Simulation summary

When a Be-for-Ga substitution neighboring a F-for-N substitution in wurtzite GaN (charge -1, C1 but nearly Cs symmetry, local vibrational mode: the highest of 4) is calculated with r2SCAN meta-GGA (remark: may lie within the host's longitudinal optical band), the wave number within the harmonic approximation is 754 1/cm. When the band of the Si-O stretch of OH bonded to Si (the lower in wavenumber of 2 such; one mode per cell) at the reacting site before the step O-H* + O-Hf(C5H5)(NMe2)2* → (O)2Hf(C5H5)(NMe2)* + HNMe2 (earlier: HfCp(NMe2)3 binds at O-H and loses NMe2 as HNMe2) on amorphous SiO2 with 4.1 OH/nm² (computational cell 1.5 nm² in area) is calculated with r²SCAN+rVV10 (remark: such values missed their lab check in r2SCAN+rVV10; one small patch, and a learned potential made the glass), the wave number (harmonic) is 925 1/cm and the harmonic vibrational frequency upon H-to-D isotopic substitution is 923 1/cm. We ran DFT (PBEsol) on the band of the antisymmetric deformation of CH3 bonded to Al (2 modes per cell) at the reacting site before the step O-AlMe(OiPr)* + H2O → O-Al(OH)(OiPr)* + CH4 (earlier: AlMe2(OiPr) monomer binds at O-H and loses Me as CH4) on amorphous InGaZnO4 with 6.9 OH/nm² (computational cell 1.2 nm² in area) (remark: such values missed their lab check in r2SCAN+rVV10; one small patch, and a learned potential made the glass) and found that its intensity-weighted harmonic frequency ΣI_iω_i/ΣI_i is 1376 1/cm. When a N-for-O substitution neighboring a Ti-for-In substitution in bixbyite In2O3 (Ia-3, no. 206) (charge 0, C1 symmetry, local vibrational mode: the 2nd highest of 3, mostly of atoms other than the defect's N, in a phonon gap) is calculated with HSE06 at r²SCAN's lattice (remark: its lab check passed, but had no case like this; the structure may be metastable in r2SCAN), the wave number within the harmonic approximation is 271 1/cm. When a gain peak (mostly the rock of CH3 bonded to C; the lower in wavenumber of 2 such) in the infrared difference spectrum (after less before, reacting groups only, field normal to the surface, 20 cm-1 line width) of the step AlMe2(OiPr) → AlMe(OiPr)* + Me* on Mo(110) (clean) (computational cell 1.1 nm² in area) is calculated with r²SCAN+rVV10 (remark: such values missed their lab check in r2SCAN+rVV10; the product may have lower forms), the wave number (harmonic) is 1107 1/cm. We ran PBEsol at r²SCAN's lattice on B on Al's site next to Ca on Al's site in wurtzite AlN (P63mc) (charge 0, Cs symmetry, local vibrational mode: the highest of 2, mainly a stretch of N-B) and found that its wave number within the harmonic approximation is 1125 1/cm. When a N-for-O substitution neighboring a Zr-for-Sc substitution in cubic Sc2O3 (Ia-3, no. 206) (charge 0, C1 symmetry, local vibrational mode: the only one) is calculated with PBEsol at r²SCAN's lattice (remark: its lab check passed, but had no case like this), the wave number within the harmonic approximation is 730 1/cm. We ran HSE06 at r²SCAN's lattice on interstitial H in α-quartz GeO2 (P3121) (charge +1, C1 symmetry, local vibrational mode: the 3rd highest of 3, a bend or wag of H across its bond to O, in a phonon gap) (remark: its lab check passed, but had no case like this) and found that its wave number within the harmonic approximation is 704 1/cm. We ran RPBE on a Cl-for-S substitution neighboring the H interstitial in 2H-WS2 (2H polytype, at the measured lattice, charge 0, Cs symmetry, local vibrational mode: the highest of 6, mainly a stretch of W-H) and found that its wave number within the harmonic approximation is 2267 1/cm. We ran HSE06 at r²SCAN's lattice on a C-for-P substitution neighboring a C-for-P substitution in cubic InP (F-43m, no. 216) (charge +2, Cs symmetry, local vibrational mode: the highest of 5, mainly a stretch of C-C) and found that its harmonic wavenumber for a supercell of 64 lattice sites with single-k-point sampling is 1912 1/cm. When C on O's site next to C on O's site in HfO2 (Pca21) (charge +1, at a 4-fold site of O, C1 symmetry, local vibrational mode: the only one, mainly a stretch of C-C) is calculated with PBEsol at r²SCAN's lattice (remark: its lab check passed, but had no case like this), the wave number within the harmonic approximation is 1552 1/cm. We ran RPBE at r²SCAN's lattice on a N-for-As substitution neighboring a Te-for-As substitution in zincblende GaAs (charge +1, Cs symmetry, local vibrational mode: the 2nd highest of 3) and found that its harmonic wavenumber for a supercell of 64 lattice sites with single-k-point sampling is 447 1/cm.